LDA on r2SCAN+rVV10 geometries gives a free-standing (111) film of 6 cation layers cut from polar orthorhombic (Pca21) HfO2 (polar axis c, 1×2 cell, with 2 × (OH⁻ added on the positive face and H⁺ added on the negative face), doped with 2 La for Hf and 1 O vacancy per 90 Å² cell, dopants in the outermost cation layer at the polarization's positive face) (remark: the same calculation in r2SCAN+rVV10 missed its lab check) an energy of segregation from the slab's innermost layers (negative when energetically favourable) of -2.239 eV per La.